First-principles data

Compound  Symmetry  System  Theory  Remark  Result
zinc-blende SiGe  F-43m  Sn on Ge's site next to interstitial H, an ordered alloy, charge -1, atom: Si with 1 H at 1.60 Å, 3 Ge at 2.38 Å and 1 Sn at 2.72 Å, 1.6 Å from the defect  r²SCAN ΔSCF  such values missed their lab check; one k-point can split like atoms by about 0.3 eV; the frozen core may make Si's shifts 10 to 20% too large  initial-state Si 2p binding-energy shift with respect to the pristine crystal -0.59 eV; ΔE_B(Si 2p) due to final-state effects (vs. the pristine host) 0.07 eV
SiO2 on the (0001) and (000-1) surfaces of 4H-SiC  -  Si atom (bonded to 1 O at 1.66 Å and 4 C at 1.87 to 2.01 Å; bonded to the added C; 0.3 Å into the 4H-SiC from the interface at the C face (000-1) of 4H-SiC) at interstitial C (charge -1; spin moment 1 μB; 2.2 Å into the 4H-SiC from the interface at the C face (000-1) of 4H-SiC) in a stack  PBEsol ΔSCF on HSE06 geometries  atoms' shifts narrowly missed their lab check; one small model of the interface; the frozen core made Si's shifts 12% too large in test molecules  initial-state Si 2p binding energy shift relative to the same atom in the defect-free structure -0.21 eV; ΔE_B^final(Si 2p), screening term only, vs. the same atom without the defect 0.05 eV
(110)Si/SiO2 structure  -  Si atom (bonded to 3 Si at 2.35 to 2.41 Å; 2.1 Å from the defect's centre; 3.0 Å into the Si from the interface) at a Si vacancy (charge -1; spin moment 1 μB; 4.8 Å into the Si from the interface) in a stack  PBEsol ΔSCF on HSE06 geometries  atoms' shifts narrowly missed their lab check; one small model of the interface; the frozen core made Si's shifts 12% too large in test molecules  Si 2p ΔBE (initial-state part, ref. mean BE inside the Si without the defect) -0.49 eV; contribution of final-state effects to ΔE_B(Si 2p), measured from the mean E_B inside the Si without the defect -0.35 eV